{"compound": "monoclinic TlSbSi2S6", "space_group": "C2/c", "method": "r2SCAN+rVV10", "net spin moment [μB/atom]": 0.00}
{"compound": "tetragonal BeAu2O4", "space_group": "I41/amd", "method": "r2SCAN+rVV10", "net spin moment [μB/atom]": 0.00}